{"compound": "rock-salt SnSb", "method": "the relaxation of a second structure type (r2SCAN+rVV10)", "DFT band gap of the zinc-blende phase [eV]": 0.00}
{"compound": "AgI", "space_group": "Fm-3m", "method": "the relaxation of a second structure type (r2SCAN)", "DFT band gap of the zinc-blende phase [eV]": 1.82}